DD-RSH-CAM run on rhombohedral Br2Sr2Te (R-3m, rhombohedral), +0.75% uniaxial deformation along [0001] finished: calculated direct band gap = 5.106 eV
WC run on rhombohedral AlS6ScY2 (R3, rhombohedral) finished: calculated direct band gap = 2.115 eV